DFT results

r²SCAN+U+rVV10 run on potassium manganese bromide (K2MnBr6) (I4/m, no. 87) finished: formation energy = -1.29 eV/atom
r²SCAN run on pentalithium aluminate (Li5AlO4) (P-4m2, no. 115) finished: formation energy = -2.35 eV/atom